Computed values

HSE06 run on tetragonal palladium(II) fluoride, starting from orthorhombic Pnnm (remark: doubtful: it includes the strain energy of another functional's geometry) finished: relative energy (rutile phase = 0) = 0.88 meV per atom